Calculated properties

PBE predicts that ZnSiO3 [R32] (+3.6% uniaxial strain along [0001]) (remark: doubtful) has a m_h* (harmonic average over directions) of 1.335 mₑ.

rev-vdW-DF2 gives ScGe2SbTe5 [P3m1, #156] (+3% (0001) biaxial strain) a m_h* (harmonic average over directions) of 0.123 mₑ, a strain energy per atom of 12.15 meV/atom and an average in-plane stress (tensile positive) of 2.179 GPa.

PBE predicts that ferroelectric orthorhombic HfO2 ((001)-plane biaxial strain: +2%, cell clamped out of plane) has a m_h* (harmonic average over directions) of 1.957 mₑ and an average in-plane stress (tensile positive) of 7.803 GPa.

LDA gives Cd2SSe [Cm, #8] a m_h* (harmonic average over directions) of 0.200 mₑ.